Computed values

Co3NiCu8 [P-3m1] by BEEF-vdW → E_f 0.09 eV atom⁻¹